According to SevenNet-0+D3(BJ) (machine-learned potential), Cd2HgS3 (Cmc21) has a formation energy of -0.51 eV atom⁻¹.
At the r2SCAN+D3(BJ) level, WTa4Se10 (Cm) shows a formation energy of -0.87 eV atom⁻¹.
According to PET-OMat-S (machine-learned potential), V5TiS6 (P-31m) has a formation energy of -0.97 eV atom⁻¹.
According to LDA, Sn2CdPbSe3S (Cm) has a formation energy of -0.54 eV atom⁻¹.
At the HSE06 level, BaHfAs2O8 (P-3) shows a formation energy of -2.35 eV atom⁻¹.
At the LDA level, Bi3Pu4Sb (Pm-3m) shows a formation energy of -0.40 eV atom⁻¹.
According to PBEsol, AlCoHf (P-62m) has a formation energy of -0.58 eV atom⁻¹.
According to HSE06, Ga5NAs4 (Imm2) (remark: doubtful: it includes the strain energy of another functional's geometry) has a formation energy of -0.33 eV atom⁻¹.
At the GAM level, Ba2Zn2PAsO (Cm) (remark: doubtful: it includes the strain energy of another functional's geometry) shows a formation energy of -0.86 eV atom⁻¹.
According to PBEsol, Sn2CuNi (P-3m1) has a formation energy of -0.19 eV atom⁻¹.
According to optPBE-vdW, Zr4Ni4LiAg (P4/m) has a formation energy of -0.36 eV atom⁻¹.
At the HSE06 level, InAl3GaBP6 (Cm) shows a formation energy of -0.42 eV atom⁻¹.
At the SCAN level, InAgMg2Se4 (I-42m) (remark: doubtful: it includes the strain energy of another functional's geometry) shows a formation energy of -0.95 eV atom⁻¹.
At the PBEsol level, Ru2Co2CuAl5 (P4/mmm) shows a formation energy of -0.56 eV atom⁻¹.
According to PET-OMat-S (machine-learned potential), MgWRh2 (P4/mmm) has a formation energy of -0.34 eV atom⁻¹.
At the HSE06 level, Ca6PdAu5 (Cmmm) (remark: doubtful: it includes the strain energy of another functional's geometry) shows a formation energy of -0.72 eV atom⁻¹.
According to PBEsol, MgZnGeO4 (Imma) has a formation energy of -2.03 eV atom⁻¹.
At the r2SCAN level, Ga11AlCr2Ti2 (Fmm2) (remark: doubtful: it includes the strain energy of another functional's geometry) shows a formation energy of -0.23 eV atom⁻¹.
According to PET-MAD-S 1.6 (machine-learned potential), BeCa2N2 (I4/mmm) has a formation energy of -1.18 eV atom⁻¹.
According to r2SCAN, Ag5Pt3Ni (Imm2) has a formation energy of 0.05 eV atom⁻¹.
According to PET-MAD-S 1.6 (machine-learned potential), Sc6P3Sb2Bi (C2/m) has a formation energy of -1.34 eV atom⁻¹.
According to AM05, ordered Cs0.75K0.25Au (Im-3m) has a formation energy of -0.19 eV atom⁻¹.
At the MACE-MPA-0 (machine-learned potential) level, RuNi3Sr2Ge4 (C222) shows a formation energy of -0.51 eV atom⁻¹.
At the SG4 level, CsClF6 (R-3m) (remark: doubtful: it includes the strain energy of another functional's geometry) shows a formation energy of -1.24 eV atom⁻¹.